GeSiO4 (P-421m), neutral Ge vacancy, 24-atom cell, from the pure elements by PBEsol → energy of formation 10.96 eV
YSc2In2N5 (R3m), Ti substituting for Y, 1 in 4 by PBE → energy of substitution 0.68 eV
Na6AsPS8 (P-4) by PBE+D3 → E_form -1.01 eV/atom
rock-salt GaAs (Fm-3m) by r²SCAN+D3(BJ) (remark: doubtful) → density of states N(E) averaged over approximately EF ± 0.4 eV 0.455 states/eV per atom
GaS (P63mc), two-dimensional crystal, 2 layers by r²SCAN+D3(BJ) (remark: doubtful) → hole effective mass (harmonic mean over directions) 4.416 m₀
CdMgZn4Se6 (P3m1) by LDA → cell volume per atom 23.0 Å^3/atom
fcc Ca, (110) surface plane, 7.8 Å film by PBE → density of states N(E) averaged over approximately EF ± 0.2 eV 1.360 states/eV per atom
CuAgGa2Se4 (I-4), Pd substituting for Cu, 1 in 4 by PBEsol → energy of substitution 0.82 eV